First-principles data

TiN (Fm-3m), open step along [11-2] on the Ti-ended (111) surface, unreconstructed, one layer high, from the vicinal (243) surface with terraces 8.9 Å wide, lowest-energy edge termination in PBEsol at midway chemical potentials, whose least coordinated atom is Ti with 3 neighbours, with 1 more N atom per period than the crystal and its terraces would have
functional: LDA on rescaled PBEsol geometries
remark: such dipoles came out smaller than the few measured ones
electric dipole moment of one repeat length of step (positive for work function change ΔΦ < 0): 0.817 D

ZnO, In_Zn-V_Zn associate, ground-state configuration in each charge state
functional: HSEsol
remark: not checked against measurements
relaxation volume for q = +1, EF at the VBM: 9.6 Å^3
ΔV_rel (q = +1, EF = EC): 11.9 Å^3
dE_f/dε_∥ ((001) biaxial strain, tension positive, charge state +1, EF = E_VBM): -165 meV/%
strain derivative of the defect formation energy for uniaxial stress along [100] (tensile strain positive), charge state +1, EF at the VBM, minimum over defect orientations: -48 meV/%
max. dE_f/dε over orientations (uniaxial stress ∥ [100], tensile ε > 0, q = +1, EF = E_VBM): -44 meV/%

the gas-phase protolysis MoHCp(CO)3 + N2H4 → MoH(NH2NH)(CO)3 + CpH
functional: ωB97X-D3(BJ)
reaction entropy change ΔS at 298 K and a pressure of 1 bar: 18.2 J/(mol K)
change in zero-point energy on reaction: -5.7 kJ/mol

amorphous SiO2 with 4.1 OH per nm², band of the scissor of CH2 bonded to C and N (mixed with the antisymmetric deformation of CH3 bonded to C; antisymmetric deformation of CH3 bonded to N; one mode per cell) at the reacting site before the step (O)2Hf(NEtMe)2* + H2O → (O)2Hf(NEtMe)(OH)* + HNEtMe (earlier: Hf(NEtMe)4 binds at O-H and loses NEtMe as HNEtMe, then the grafted group loses NEtMe as HNEtMe to another O-H), 1.5 nm² cell
functional: rev-vdW-DF2
remark: not checked against measurements; one small patch, and a learned potential made the glass
IR intensity per cell with the field normal to the surface: 0.1 km/mol

N vacancy with added H near the Al2O3/GaN(0001) interface, 4.1 Å from the Al2O3/Ga-face GaN(0001) interface (interface 1), on the GaN side
functional: HISS
remark: one site in one model; a metastable level in HSE06; the passivant doesn't stay bonded at the defect; the same calculation in HSE06 missed its lab check
E(+2/+1) − EV, with EV of GaN: 2.89 eV

gas-phase ligand-exchange reaction TaH3Cl2 + SiH4 → TaH4Cl + SiH3Cl
functional: PBE0-D3(BJ)//ωB97X-D3(BJ)
remark: not checked against measurements; the saddle lies below the separated products
singlet TS enthalpy relative to isolated reactants (T = 298 K): 65.2 kJ/mol

bare Pt(111), ordered monolayer of the carboxylic acid C9H18O2 (R-COOH → RCOO* + ½ H2, R = octyl), 5 molecules per nm², 1 per cell
functional: BEEF-vdW on rev-vdW-DF2 geometries
remark: not checked against measurements
energy of reaction per attached molecule starting from the unfunctionalised substrate and the gas (negative if downhill): -0.33 eV
WF of the uncoated surface: 5.92 eV

Ruddlesden-Popper Ca5Zr4O13, stress-free, space group Cmc21, the ideal Ruddlesden-Popper cell's axes a ≤ b, single domain at 0 K and fixed strain
functional: PBEsol
remark: not checked against measurements
static dielectric constant ε0 in the a direction: 29.2
static permittivity in the b direction: 29.2
εc(0): 30.5

CH3CH(CH3)OH adsorbate on Ir(111) precovered with acetylacetonate (acac) at an areal density of 3.1 nm⁻², 1.61 nm² cell, acac: acetylacetonate
functional: rev-vdW-DF2
remark: this method missed its lab check on clean surfaces; the layer has a lower arrangement that the search missed; the search may have missed a lower arrangement of the layer; the clean surface's cell may differ in width; it binds differently on the clean surface
shift in adsorption energy vs. the clean surface (positive if weaker): 0.34 eV

reaction SiN(C(CH3)(NCH(CH3)2))(CH(CH3)2)* → iPr-amd* + Si* on Co/Si-terminated CoSi2(110), iPr-amd: N,N'-diisopropylacetamidinate
functional: harmonic transition-state theory on RPBE//rev-vdW-DF2
log10 k_fwd (s⁻¹) at 200 °C: 2.3
log10 k_fwd (s⁻¹) at 300 °C: 4.1
log10 k_fwd (s⁻¹) at 400 °C: 5.4
log10 of the reverse reaction rate per site in s⁻¹ at unit coverages and 300 °C: 8.8

amorphous In-Ga-Zn-O (In:Ga:Zn = 5:1:6), O atom (bonded to 1 In, 1 Ga and 1 Zn; 2.89 Å from the defect) (the lower in shift of 2 such) at an O vacancy (charge 0; the missing O was bonded to 4 Zn; nearest metals Zn at 1.6 Å, Zn at 1.6 Å, Zn at 1.7 Å, Zn at 2.1 Å and Ga at 3.5 Å)
functional: r2SCAN
remark: not checked against measurements; a learned potential made the glass; with the core hole its sign may differ
initial-state O 1s binding energy relative to the average for oxygen in the defect-free film: -0.37 eV
O 1s binding energy shift without final-state effects, relative to the same atom in the absence of the defect: -0.24 eV

interstitial N at the coincidence interface of tetragonal MoSi2(110) with N-terminated TiN(111), one solute atom per 0.71 nm², matched at 4:9 surface cells, rotated by 0.1°, TiN strained by 0.9% and 0.6%
functional: PBEsol
remark: the same calculation in r2SCAN missed its lab check; an idealized interface, with no sites tried inside the TiN; the fracture surfaces are metastable
Rice-Wang change in work of separation per solute atom, solute on the MoSi2 fracture surface (negative if embrittling): -1.80 eV